Simulation summary

[r²SCAN+U+rVV10] CrCoCl6 (space group R3, no. 146): V/N = 21.2 Å³/atom
[r²SCAN+U] Al2Cu2O5 (space group Pna21, no. 33), (203)-oriented surface (remark: may be polar): specific surface energy = 1.32 J/m²